Simulation summary

[PET-OMAD-S (machine-learned potential)] RbVO3 (rubidium metavanadate) (No. 57), (010)-oriented surface, 17.0 Å film: surface energy σ = 0.2 J/m²